Simulation summary

Calculations on AgSn2SbSe4 (No. 10) with r²SCAN+rVV10 yield an avg. Bader vol. (Ag) of 19.7 Å³, an avg. Bader vol. (Sn) of 22.7 Å³, an avg. Bader vol. (Sb) of 23.1 Å³ and an avg. Bader vol. (Se) of 27.7 Å³.
Calculations on Ba2GaTiS5 (No. 36) with r²SCAN+rVV10 yield a m*_DOS (electrons) of 0.97 m_e, an effective density of states at the conduction band edge at 300 K of 2.4e+19 per cm³, a ΔE to next CB (same spin) of 0.19 eV, an effective hole mass of 8.1 m_e, a density-of-states mass m_d* for holes of 13 m_e and a valence-band effective DOS at 300 K of 1.2e+21 per cm³.
Calculations on PdTe2O5 (No. 15) with r²SCAN+rVV10 yield an energy separation between the two highest valence bands of 0.19 eV.
Calculations on C34H26O4 (No. 2) with r²SCAN+rVV10 yield a mean Bader charge on carbon atoms of 0.10 e, a mean Bader charge on hydrogen atoms of 0.04 e and a mean Bader charge on oxygen atoms of -1.14 e.
Calculations on ordered RbMg0.5Cd0.5Cl3 (No. 166) with HSE06 yield a calculated band gap of 5.1 eV.
Calculations on CoPt6Zn5 (Immm) with r²SCAN yield a principal component of the electric field gradient at the cobalt site of -3.50 ×10²¹ V/m², an EFG asymmetry parameter η at the Co site of 0.03, a magnitude of the Co quadrupole coupling constant of 35.5 MHz and a highest ν_NQR(Co) of 7.61 MHz.
With r²SCAN, we obtain for TiCuAl2 (No. 123) a real part of the dielectric constant at a wavelength of 633 nm of 4.1 and an ε″(633 nm) of 26.
Calculations on ScNi8In3 (No. 156) with r²SCAN yield a net magnetization of 0.12 T and a spin polarization of the density of states at the Fermi level of -36 %.
Calculations on Ti3NbPd2 (P4/mmm) with r²SCAN yield a partial DOS of Ti 3d states at E_F per eV and Ti atom of 1.46, a partial DOS of Nb 4d states at E_F per eV and Nb atom of 0.94 and a partial DOS of Pd 4d states at E_F per eV and Pd atom of 0.34.
Calculations on In3SBr7 (No. 156) with r²SCAN+rVV10 yield a ΔH_f of -1.0 eV/atom.
With r²SCAN, we obtain for MnAgAu4 (No. 123) a ΔH_f of -0.2 eV/atom.
Calculations on Nb2VAlB8 (P6/mmm) with r²SCAN yield a magnitude of the V quadrupole coupling constant of 2.41 MHz, a highest ν_NQR(V) of 0.517 MHz, a principal component of the electric field gradient at the aluminum site of 0.83 ×10²¹ V/m², an EFG asymmetry parameter η at the Al site of 0.00, a magnitude of the Al quadrupole coupling constant of 2.94 MHz and a highest ν_NQR(Al) of 0.883 MHz.